First-principles data

PBEsol on HSE06 geometries run on diamond cubic Si (Fd-3m, no. 227), Ga_Si-Sn_Si associate, charge 0, spin 1/2, about C3v symmetry, nucleus: Si with 3 Si at 2.34 to 2.36 Å and 1 Ga at 2.36 Å, 3.94 Å from the atom with the most spin, mean of 3 alike (remark: probably depends on the cell's size; the isotropic part lacks core polarization) finished: ²⁹Si Fermi contact term = -0.32 MHz, ²⁹Si dipolar hyperfine coupling T (A∥ = a_iso + 2T) = -2.61 MHz